According to transition-state theory with Eckart tunneling on PW6B95-D3(BJ)//ωB97X-D3(BJ), the gas-phase abstraction Rh(C2H4)2(acac) + NH2 → Rh(CH3C(O)CHC(CH2)O)(C2H4)2 + NH3 (acac: acetylacetonate) (remark: not checked against measurements) has a base-10 logarithm of the limiting high-pressure rate constant k_∞ in cm³ molecule⁻¹ s⁻¹ at 100 °C of -15.2, a base-10 logarithm of the limiting high-pressure rate constant k_∞ in cm³ molecule⁻¹ s⁻¹ at 200 °C of -14.8, a base-10 logarithm of the limiting high-pressure rate constant k_∞ in cm³ molecule⁻¹ s⁻¹ at 300 °C of -14.5 and a base-10 logarithm of the limiting high-pressure rate constant k_∞ in cm³ molecule⁻¹ s⁻¹ at 400 °C of -14.3. According to transition-state theory with Eckart tunneling on ωB97M-V//ωB97X-D3(BJ), the gas-phase abstraction SiH(N(CH3)2)3 + CH3 → Si(N(CH3)2)3 + CH4 has a base-10 logarithm of the limiting high-pressure rate constant k_∞ in cm³ molecule⁻¹ s⁻¹ at 100 °C of -17.6, a base-10 logarithm of the limiting high-pressure rate constant k_∞ in cm³ molecule⁻¹ s⁻¹ at 200 °C of -16.6, a base-10 logarithm of the limiting high-pressure rate constant k_∞ in cm³ molecule⁻¹ s⁻¹ at 300 °C of -15.9 and a base-10 logarithm of the limiting high-pressure rate constant k_∞ in cm³ molecule⁻¹ s⁻¹ at 400 °C of -15.3. According to transition-state theory with Eckart tunneling on PW6B95-D3(BJ)//ωB97X-D3(BJ), the gas-phase ligand exchange Co(Me-amd)2 + BH3 → CoH(Me-amd) + BH2N(C(CH3)(NCH3))(CH3) (Me-amd: N,N'-dimethylacetamidinate) (remark: not checked against measurements; in ωB97M-V at 300 °C it's limited by collisions, so only an upper bound; a far lower saddle may exist; overstated, as the saddle lies below the reactants; the pair may be trapped as a complex; a second search found a slower path, over a saddle) has a base-10 logarithm of the limiting high-pressure rate constant k_∞ in cm³ molecule⁻¹ s⁻¹ at 100 °C of -9.2, a base-10 logarithm of the limiting high-pressure rate constant k_∞ in cm³ molecule⁻¹ s⁻¹ at 200 °C of -9.2, a base-10 logarithm of the limiting high-pressure rate constant k_∞ in cm³ molecule⁻¹ s⁻¹ at 300 °C of -9.1 and a base-10 logarithm of the limiting high-pressure rate constant k_∞ in cm³ molecule⁻¹ s⁻¹ at 400 °C of -9.2. At the transition-state theory with Eckart tunneling on ωB97M-V//ωB97X-D3(BJ) level, the gas-phase protolysis Pt(MeCp)(CH3)I2 + HI → Pt(MeCp)I3 + CH4 (remark: this method missed its lab check on rates) shows a base-10 logarithm of the limiting high-pressure rate constant k_∞ in cm³ molecule⁻¹ s⁻¹ at 100 °C of -33.4, a base-10 logarithm of the limiting high-pressure rate constant k_∞ in cm³ molecule⁻¹ s⁻¹ at 200 °C of -29.3, a base-10 logarithm of the limiting high-pressure rate constant k_∞ in cm³ molecule⁻¹ s⁻¹ at 300 °C of -26.6 and a base-10 logarithm of the limiting high-pressure rate constant k_∞ in cm³ molecule⁻¹ s⁻¹ at 400 °C of -24.7.